Calculations on Sr2Pt6SiAs (space group R-3m) with r²SCAN yield a reflectance at 450 nm of 48 %, a reflectance at 550 nm of 47 %, a reflectance at 633 nm of 49 % and a reflectance at 650 nm of 49 %.
Calculations on Sc2ZrAg6 (space group C2/m) with r²SCAN yield a reflectance at 450 nm of 48 %, a reflectance at 550 nm of 51 %, a reflectance at 633 nm of 53 % and a reflectance at 650 nm of 53 %.
Calculations on YMgZr2Ir4 (space group R-3m) with r²SCAN yield a reflectance at 450 nm of 40 %, a reflectance at 550 nm of 42 %, a reflectance at 633 nm of 50 % and a reflectance at 650 nm of 52 %.
Calculations on Ag6Au2Sb (silver gold antimonide) (space group Immm) with r²SCAN yield a reflectance at 450 nm of 66 %, a reflectance at 550 nm of 72 %, a reflectance at 633 nm of 77 % and a reflectance at 650 nm of 78 %.